Calculated properties

formula; symmetry; functional; result; lab value
trigonal V2GdK2RbO8; P-3m1; DFT (r2SCAN); net magnetization 0.50 Bohr magnetons per atom; -
trigonal KAgC2N2; P-31m; DFT (r2SCAN); "theoretical density 2.45 g/cm³; energy relative to the most stable decomposition products 203 meV per atom; cohesive energy per atom 4.80 eV atom⁻¹"; KAgC2N2 (P-31c): density = 2.36 g/cm³ (298 K)